Calculated properties

Calculations on orthorhombic CsRb2F6 [Immm] with PBE0 yield a theoretical minimum direct energy gap of 5.31 eV, a volumetric mass density of 3.58 g/cm³ and an E_compound − E_competing phases of 3 meV atom⁻¹. With HSE06, we obtain for alpha-CaAlF5 a theoretical minimum direct energy gap of 9.63 eV.